Simulation summary

Q: What does the study of adsorption in HSE06+D4 (starting from r2SCAN+rVV10's structures) give for the (010) surface plane of monoclinic AgCdGaTe3 (Cm)?
A: The adsorption energy of O by HSE06+D4 is 1.70 eV, the adsorption energy of S by HSE06+D4 is 0.34 eV and the adsorption energy of O less that of S by HSE06+D4 is 1.359 eV.